compound & symmetry & functional & formation energy per atom [eV atom⁻¹] \\
\hline
Tm$_{2}$C$_{2}$Te & C2/c & r²SCAN+rVV10 & -0.94 \\
Cu$_{3}$In$_{3}$O$_{8}$ & P$\bar{1}$ & r²SCAN+rVV10 & -1.15 \\
CsMo$_{3}$S$_{3}$ & P6$_{3}$/m & r²SCAN+rVV10 & -0.97 \\
Ni7As & Fm-3m & r²SCAN & -0.05 \\
Cu$_{2}$GeTeS$_{2}$ & Cc & r²SCAN+rVV10 & -0.26 \\
MgZn$_{2}$S$_{3}$ & Cc & r²SCAN & -1.20 \\
CdNiF$_{6}$ & R$\bar{3}$ & r²SCAN+U & -1.93 \\
Y$_{12}$Co$_{6}$Bi & Im$\bar{3}$ & r²SCAN & -0.20 \\
α-bismuth iron oxide & - & r²SCAN+U+rVV10 & -1.55 \\
CaPt3O6 & Cmmm & r²SCAN & -1.24 \\
ordered Mg$_{0.125}$Cd$_{0.875}$Se & F$\bar{4}$3m & r²SCAN+rVV10 & -0.81 \\
GdBiV2O8 & I-4m2 & HSE06 & -2.54 \\